Calculated properties

Ge<sub>2</sub>S<sub>2</sub>Se<sub>4</sub>Te (C2), uniaxial strain ∥ [010]: -2%; DFT-LDA; density of states within about 0.2 eV of the Fermi level: 0.196 states/eV per atom; energy relative to the unstrained cell: 2.101 meV/atom; uniaxial stress, positive in tension: -1.546 GPa
LuScB2O6 (R-3), -0.5% uniaxial strain along [0001]; r2SCAN meta-GGA; energy relative to the unstrained cell: 0.116 meV/atom; uniaxial stress, positive in tension: -0.703 GPa